[r²SCAN+rVV10] wurtzite-phase GaN (0001) layer between two grounded Ti (0001) contacts, 8 cation planes thick, hcp Ti strained to fit the film, single domain, at the interface that the polarization points away from (remark: not checked against measurements; an electrode reconstructed; an interface reacted): distance from the film's outermost cations to the electrode's first plane = 2.19 Å, buckling of the electrode's first plane = 0.57 Å, Bader charge of the nearer half of the electrode = 18.12 e/nm², mean Bader charge of the film's outermost N = -1.78 e, greatest height of the film's N beyond its outermost cations = 3.55 Å
[r²SCAN+rVV10] metal–ferroelectric–metal stack (P4mm BaTiO3 (001) film, TiC (001) electrodes, short-circuited), 17 cation planes thick, ending in BaO, rock-salt TiC strained to fit the film, abrupt single-domain model, at the interface that the polarization points away from (remark: not checked against measurements; the electrode is strained by up to 8.2%): distance from the film's outermost cations to the electrode's first plane = 2.74 Å, buckling of the electrode's first plane = 1.03 Å, Bader charge of the nearer half of the electrode = 1.22 e/nm², mean Bader charge of the film's outermost O = -1.34 e, greatest height of the film's O beyond its outermost cations = 0.30 Å
[r²SCAN+rVV10] wurtzite-phase Al0.67Sc0.33N (0001) layer between two grounded Hf (0001) contacts, 8 cation planes thick, ordered alloy with zigzag chains of the rarer cation, hcp Hf strained to fit the film, single domain, at the interface that the polarization points away from (remark: not checked against measurements; an interface reacted): distance from the film's outermost cations to the electrode's first plane = 2.25 Å, buckling of the electrode's first plane = 0.12 Å, Bader charge of the nearer half of the electrode = 12.91 e/nm², mean Bader charge of the film's outermost N = -2.13 e, greatest height of the film's N beyond its outermost cations = 3.49 Å
[r²SCAN+rVV10] a shorted capacitor of tetragonal (P4mm) PbTiO3 (001) between Pt(001) electrodes, 17 cation planes thick, ending in PbO, fcc Pt strained to fit the film, abrupt single-domain model, with Ca in place of all the outermost cations at its top interface, polarized toward the top interface, at the interface that the polarization points toward (remark: not checked against measurements): distance from the film's outermost cations to the electrode's first plane = 2.72 Å, buckling of the electrode's first plane = 0.09 Å, Bader charge of the nearer half of the electrode = -2.21 e/nm², mean Bader charge of the film's outermost O = -1.21 e, greatest height of the film's O beyond its outermost cations = 0.01 Å